Simulation summary

vdW-DF-cx run on InAlN2 in P3m1, +1.5% uniaxial strain along [0001] finished: harmonic mean of the directional hole effective masses = 0.388 m_0
PET-MAD-S 1.6 (machine-learned potential) run on Sr4S3O in C2/m finished: min. optical phonon freq. at Γ (imag. as negative) = 37.19 cm-1
GGA-PBEsol run on hcp nickel (remark: doubtful) finished: mean magnitude of the group velocity on the Fermi surface = 1.997 10⁵ m/s
r²SCAN run on Ti3TaNb2Mn3Ru3 in Cmm2 finished: calculated energy band gap = 0.00 eV
r²SCAN+SOC run on YPdAl2 in Cmcm finished: volume per atom = 19.0 Å^3/atom
r²SCAN+D4 run on Na4AuI2Cl in P2/m finished: effective mass of electrons = 0.37 m_0
HSE run on La2PdCuGe2 in P-6m2, at 1.5 GPa finished: calculated energy band gap = 0.00 eV
PET-OMat-S+D3(BJ) (machine-learned potential) run on Ca2SbN3 in C2/c finished: formation energy = -0.69 eV per atom
PET-MAD-S 1.6 (machine-learned potential) run on TaV3 in Fm-3m finished: min. optical phonon freq. at Γ (imag. as negative) = 177.3 cm-1
SG4 run on Be2Hg4Se5Te in P3m1 finished: formation energy = -0.20 eV per atom
GGA-PBEsol run on AgCuAl2O4 in P-6m2 finished: effective mass of electrons = 0.72 m_0
GGA-PBEsol run on Mg2Be2SSe3 in P3m1 finished: effective mass of electrons = 0.23 m_0